We ran HISS on interstitial In near the interface of amorphous SiO2 on amorphous InGaZnO4 (model 2) (0.6 Å into the amorphous SiO2 from interface 1, bonded to 6 O at charge +3, bonded to 6 O at charge +1) (remark: one site in one model; includes a wider rearrangement of the stack; not converged with the cell's size; the same calculation in HSE06 missed its lab check) and found that its Et − Ev (+3/+1), a-InGaZnO4 is 2.97 eV. When N-decorated O vacancy near the interface of amorphous Al2O3 on amorphous InGaZnO4 (2.0 Å deep in a-Al2O3, measured from interface 1) is calculated with r2SCAN meta-GGA (remark: one site in one model; the defect moves or rebonds away from this site; includes a wider rearrangement of the stack; an unsure charge correction; the same calculation in HSE06 missed its lab check), the Et − Ev (+5/+4), a-InGaZnO4 is 0.75 eV and the Et − Ev (+4/-1), a-InGaZnO4 is 0.97 eV. We ran HISS on interstitial-type O defect near the boundary of non-crystalline HfO2 on non-crystalline InGaZnO4 (distance to interface 2 = 4.5 Å, in a-InGaZnO4, CN(O) = 2 at q = +2, CN(In) = 1 and CN(Zn) = 2 at q = -2) (remark: one site in one model; not converged with the cell's size; the same calculation in HSE06 missed its lab check) and found that its Et − Ev (+1/0), a-InGaZnO4 is 1.82 eV.